DFT results

Calculations on BaAu₄As₂ [R3̄m] with MACE-MPA-0 (machine-learned potential) yield an elastic constant C44 of 4.73 GPa. With DFT-PBEsol, we obtain for NbZrTi₂Si₄ [Pmmm] a formation energy per atom of -0.5 eV atom⁻¹. Calculations on LiTi₃O₄ [Cmmm] (at 20 GPa) with DFT-r2SCAN yield a maximum distance from O to its first-shell neighbors of 2.114 Å and a ΔV/V of -7.788 %. Calculations on Sc₅Al₂N₇ [R3̄m] (+2% uniaxial strain along [0001]) with DFT-PBE yield a unit-cell parameter a of 3.109 Å, a lattice parameter c of 54.22 Å, a theoretical density of 4.135 g cm⁻³, a nearest-neighbor distance averaged over all atoms of 2.197 Å, a shortest Sc–neighbor distance in the first coordination shell of 2.243 Å and a maximum distance from Sc to its first-shell neighbors of 2.244 Å. With DFT-PBE, we obtain for Cu₂In₂SnSb [P4̄m2] (+4.5% biaxial strain in the (001) plane) a calculated electronic band gap of 0.0 eV. Calculations on TiMoS₄ [P6̄m2] (-3% biaxial strain in the (0001) plane) with PBE+D3(BJ) yield a volume of 17 Å³ per atom. With DFT-PBE, we obtain for In2AlGaMg2O8 [Pm] a unit-cell parameter a of 5.806 Å, a cell length b of 3.348 Å, a lattice parameter c of 8.711 Å, a theoretical density of 5.059 g cm⁻³, a nearest-neighbor distance averaged over all atoms of 1.976 Å and a β angle of the conventional unit cell of 102.9 deg. Calculations on YInN₂ [P3m1] with DFT-PBEsol (remark: without LO-TO splitting) yield a highest Γ-point phonon frequency of 520 1/cm.